DFT results

Ni(CO)₃ adsorbate on Si-terminated NiSi₂(111) bearing 15.6 Ni atoms nm⁻², surface cell area 1.15 nm² by r²SCAN+rVV10//rev-vdW-DF2 (remark: the same calculation in rev-vdW-DF2 missed its lab check on clean surfaces) → formation energy taking Ni(s), CH₄(g), H₂O(g) and H₂(g) as the reference states 3.68 eV
interstitial F in amorphous In-Ga-Zn oxide (In:Ga:Zn = 1:2:1), at a site where it rests at charge -1 as a fluoride ion, with F bonded to Ga at 1.87 Å, In at 2.18 Å, Fermi level at the conduction band minimum, against ½F2 by HISS (remark: a learned potential made the glass; not checked against measurements; one site in one model; may include the glass's own relaxation; includes a lasting rearrangement of the glass) → E_f (q = -1) -4.55 eV
O at an interstitial site in amorphous Ga-Zn oxide (Ga:Zn = 1:1 at. ratio), at a site where it rests at charge 0 as a peroxide ion, with O bonded to Zn at 1.96 Å, Zn at 2.07 Å, and O bonded to Zn at 2.03 Å, Zn at 2.16 Å, Zn at 2.19 Å, Zn at 2.42 Å, Fermi level at the conduction band minimum, against ½O2 by DD-PBE0 (remark: a learned potential made the glass; not checked against measurements, and a related check on crystals missed; one site in one model; may include the glass's own relaxation) → E_f (q = 0) 0.83 eV, E_f (q = -2) -3.33 eV
Ru(cyclo[CH2CHCHCHCHCH])(CO)3 adsorbed on Ru(10-15) precovered with 5.9 CO per nm², surface cell area 1.69 nm² by r²SCAN+rVV10//rev-vdW-DF2 (remark: the same calculation in rev-vdW-DF2 missed its lab check on clean surfaces; an adsorbate's ring lies on the surface, and has nearly left its metal; an adsorbed state may be short-lived) → formation energy taking Ru(s), CH₄(g), H₂O(g) and H₂(g) as the reference states 8.75 eV, weakening of adsorption relative to the clean surface (positive if weaker) 0.42 eV
atomic N adsorbed on Al/Co-terminated CoAl(110) precovered with 4.4 N per nm², surface cell area 0.91 nm² by optB88-vdW//rev-vdW-DF2 (remark: the same calculation in rev-vdW-DF2 missed its lab check on clean surfaces; the program warned about an electronic state; the layer rearranges into a higher form than its reference, and a lower one may exist) → formation energy (reference species: NH₃(g), H₂(g)) 0.67 eV, weakening of adsorption relative to the clean surface (positive if weaker) 0.66 eV
OOH on N(CH₃)₂-precovered Mo(110) (4.5 N(CH₃)₂/nm²), surface cell area 1.12 nm² by RPBE//rev-vdW-DF2 (remark: the same calculation in rev-vdW-DF2 missed its lab check on clean surfaces) → formation energy (reference species: H₂O(g), H₂(g)) 4.54 eV
an O vacancy near the interface of orthorhombic HfO2(100) on amorphous SiO2, 4.6 Å into the amorphous SiO2 from interface 2, at a site bonded to 2 Si, Fermi level at the VBM of orthorhombic HfO2, against O2 molecules by DFT-HSE06 (remark: one site in one model; not checked against measurements) → E_f (q = +1) 4.48 eV, E_f (q = 0) 5.23 eV
C interstitial near the nitrided SiO₂/4H-SiC interface on the polar (0001) and (000-1) faces, 1.8 Å into the amorphous SiO2 from interface 1, the Si face, (0001), of 4H-SiC against nitrided SiO2, bonded to 1 C + 1 H at charge +2, bonded to 1 C + 2 Si at charge -2, Fermi level at the VBM of 4H-SiC, against graphite by DFT-r2SCAN (remark: one site in one model; not converged with the cell's size; not checked against measurements) → E_f (q = -2) 5.83 eV
interstitial O near the interface of amorphous Al2O3 on amorphous InGaZn4O7, 0.7 Å into the amorphous Al2O3 from interface 1, bonded to 1 Al + 3 Zn at charge +1, bonded to 1 Al + 1 Ga + 1 Zn at charge -2, Fermi level at the VBM of amorphous InGaZn4O7, against O2 molecules by HISS (remark: one site in one model; the defect moves or rebonds away from this site; not converged with the cell's size; its depth differs with its charge; not checked against measurements) → E_f (q = +1) -0.29 eV
Ni(CH₂CHCH₂)(ads) on Ni₂Al₃(10-11) with Al termination by r²SCAN+rVV10//rev-vdW-DF2 (remark: the same calculation in rev-vdW-DF2 missed its lab check) → formation energy referenced to solid Ni and gas-phase CH₄ and H₂ 1.76 eV
HCOO on acac-precovered Ir(211) (1.6 acac/nm²), 1.82 nm² cell, acac: acetylacetonate by RPBE//rev-vdW-DF2 (remark: the same calculation in rev-vdW-DF2 missed its lab check on clean surfaces; the layer rearranges into a lower form than its reference; the search may have missed a lower arrangement of the layer) → ΔEf (vs. H₂O(g), CH₄(g), H₂(g)) 1.28 eV
interstitial H near the interface of SiO₂ on the polar faces of Al₀.₂₅Ga₀.₇₅N, 2.4 Å into the amorphous SiO2 from interface 1, the metal face, (0001), of Al0.25Ga0.75N against SiO2, bonded to 1 O at charge +1, bonded to 1 Al + 1 Si at charge -1, Fermi level at the VBM of Al0.25Ga0.75N, against H2 molecules by DFT-r2SCAN (remark: one site in one model; its depth differs with its charge; not checked against measurements) → E_f (q = -1) 2.38 eV
Si-terminated HfSi(210) (lattice constants b < c < a) with adsorbed Hf(CH₃NCH₂) by RPBE//rev-vdW-DF2 (remark: the same calculation in rev-vdW-DF2 missed its lab check) → formation energy taking Hf(s), CH₄(g), NH₃(g) and H₂(g) as the reference states 2.68 eV
PH adsorbed on the Al/Ru termination of RuAl(110) by r²SCAN+rVV10//rev-vdW-DF2 (remark: the same calculation in rev-vdW-DF2 missed its lab check; the slab's lower magnetic state isn't used) → formation energy (reference species: PH₃(g), H₂(g)) -1.91 eV
O at an interstitial site in amorphous In-Zn oxide (In:Zn = 2:1 at. ratio), at a site where it rests at charge 0 as a peroxide ion, with O bonded to Zn at 2.02 Å, In at 2.31 Å, and O bonded to In at 2.12 Å, Zn at 2.15 Å, Zn at 2.16 Å, Fermi level at the conduction band minimum, against ½O2 by HISS (remark: a learned potential made the glass; not checked against measurements, and a related check on crystals missed; one site in one model; includes a lasting rearrangement of the glass) → E_f (q = -2) -1.10 eV
AlH(CH₃) on Al/Rh-terminated RhAl(110) with 3.0 preadsorbed CH₂CHCH₂ per nm², surface cell area 1.01 nm² by RPBE//rev-vdW-DF2 (remark: the same calculation in rev-vdW-DF2 missed its lab check on clean surfaces) → formation energy referenced to solid aluminum and CH₄ gas -0.53 eV
adsorbed H atom on the Si-terminated CoSi₂(111) surface precovered with 5.4 CH₃/nm², surface cell area 1.12 nm² by r²SCAN+rVV10//rev-vdW-DF2 (remark: the same calculation in rev-vdW-DF2 missed its lab check on clean surfaces; the surface itself rearranges) → E_form (ref. H₂(g)) -0.51 eV, weakening of adsorption relative to the clean surface (positive if weaker) -0.01 eV
SiClOCH(CH3)2 adsorbed on Si/Ti-terminated Ti5Si3(0001) by rev-vdW-DF2 (remark: this method missed its lab check; the program warned about an electronic state) → formation energy against CH₄(g), H₂O(g), SiH₄(g), HCl(g) and H₂(g) -1.89 eV
Ga vacancy point defect near the junction of GaN(0001) and Al₀.₂₅Ga₀.₇₅N lattice-coherent with it in the plane, 6.1 Å into the Al0.25Ga0.75N from interface 2, the N face, (000-1), of GaN against Al0.25Ga0.75N, at a site bonded to 4 N, Fermi level at the VBM of GaN, against α-Ga by HISS (remark: one site in one model; the defect moves or rebonds away from this site; includes a wider rearrangement of the stack; a hybrid's energy for a metal is a doubtful reference; not checked against measurements) → E_f (q = +2) 6.53 eV
interstitial O₂ molecule in 1:1:2 amorphous In-Ga-Zn oxide (ratio In:Ga:Zn), at a site beside a void where it rests at charge 0 as a triplet O2 molecule, with O bonded to Zn at 2.38 Å, Zn at 2.41 Å, and O bonded to no metal, Fermi level at the conduction band minimum, against O2 gas by DFT-HSE06 (remark: a learned potential made the glass; not checked against measurements, and a related check on crystals missed; without dispersion; one site in one model) → E_f (q = 0) 1.80 eV, E_f (q = -1) 1.18 eV, E_f (q = -2) 0.41 eV
CH₃CCHNCH₃ on Al/Cu-terminated θ-CuAl₂(101) by optB88-vdW//rev-vdW-DF2 (remark: the same calculation in rev-vdW-DF2 missed its lab check; the surface itself rearranges) → ΔEf (vs. CH₄(g), NH₃(g), H₂(g)) 3.39 eV
SiH2Cl adsorbed on Ru/Si-terminated CsCl-type RuSi(110) precovered with 6.2 CO per nm², 0.97 nm² cell by rev-vdW-DF2 (remark: this method missed its lab check on clean surfaces) → ΔEf (vs. SiH₄(g), HCl(g), H₂(g)) -1.92 eV, weakening of adsorption relative to the clean surface (positive if weaker) 0.31 eV
Ni(CH2CHCH2)Cp adsorbed on Al/Ni-terminated NiAl(110) precovered with 2.1 CH3CH(CH2)CH3 per nm², surface cell area 0.94 nm² by rev-vdW-DF2 (remark: this method missed its lab check on clean surfaces) → ΔEf (ref. gaseous Ni(C3H5)(C5H5)) -0.71 eV, weakening of adsorption relative to the clean surface (positive if weaker) -0.11 eV
interstitial O atom in the vicinity of the a-HfO₂/a-InGaZn₄O₇ interface, depth 0.1 Å in a-HfO₂ from interface 2, 1 O bonds at charge +2, 2 Hf + 1 In bonds at charge -2, Fermi level at the a-InGaZn₄O₇ valence-band maximum, referenced to O₂ molecules by DFT-HSE06 (remark: one site in one model; the defect moves or rebonds away from this site; its depth differs with its charge; not checked against measurements) → E_f (q = -1) 3.33 eV
Al(CH₃)₂ adsorbate on Al-terminated Al₃Ti(110) bearing 15.0 F atoms nm⁻², surface cell area 1.4 nm² by optB88-vdW//rev-vdW-DF2 (remark: the same calculation in rev-vdW-DF2 missed its lab check on clean surfaces; the surface itself rearranges; the layer has a lower arrangement that the search missed; may include a further rebuilding of the surface) → formation energy referenced to solid Al and gas-phase CH₄ and H₂ -0.31 eV
arsenic on the gallium site near the Al₂O₃/arsenic-terminated GaAs(001) interface, 8.1 Å into the GaAs from interface 2, the lower As-terminated (001) face of GaAs against Al2O3, at a site bonded to 4 As, Fermi level at the VBM of GaAs, against grey As and α-Ga by HISS (remark: one site in one model; a hybrid's energy for a metal is a doubtful reference; not checked against measurements) → E_f (q = +2) 1.34 eV, E_f (q = +1) 1.86 eV, E_f (q = 0) 2.76 eV
Hf(HF)NF adsorbed on the Hf/N termination of HfN(100) by r²SCAN+rVV10//rev-vdW-DF2 (remark: the same calculation in rev-vdW-DF2 missed its lab check; some starts fell apart, so it may be short-lived) → formation energy taking Hf(s), HF(g), NH₃(g) and H₂(g) as the reference states -3.63 eV
adsorbed CH₃CH₂O on Pt(111) by rev-vdW-DF2 (remark: this method missed its lab check) → ΔEf (vs. CH₄(g), H₂O(g), H₂(g)) 1.89 eV
Si-terminated MnP-type RhSi(011) (axes b < a < c) precovered with 20.2 Rh per nm² with adsorbed atomic H, surface cell area 1.58 nm² by RPBE//rev-vdW-DF2 (remark: the same calculation in rev-vdW-DF2 missed its lab check on clean surfaces) → E_form (ref. H₂(g)) -0.39 eV, weakening of adsorption relative to the clean surface (positive if weaker) -0.17 eV
adsorbed CHCHC on Rh(100) by RPBE//rev-vdW-DF2 (remark: the same calculation in rev-vdW-DF2 missed its lab check) → formation energy (reference species: CH₄(g), H₂(g)) 4.06 eV
interstitial H near the interface of amorphous Al2O3 on SnO(001), 0.0 Å into the SnO from interface 1, bonded to 1 O at charge +1, bonded to 1 Sn at charge -1, Fermi level at the VBM of SnO, against H2 molecules by HSE06+D3(BJ) (remark: one site in one model; not checked against measurements) → E_f (q = -1) 1.16 eV
chlorine substituting for oxygen in amorphous gallium zinc oxide with Ga:Zn = 1:2, O site originally coordinated by Ga (1.85 Å) and three Zn (2.01, 2.01, 2.10 Å), EF at the CBM, referenced to ½Cl₂ and ½O₂ by DFT-HSE06 (remark: a learned potential made the glass; not checked against measurements; one site in one model; may include the glass's own relaxation; the ion has left its site, so it's more like an interstitial near a neutral vacancy) → E_f (q = -1) 2.10 eV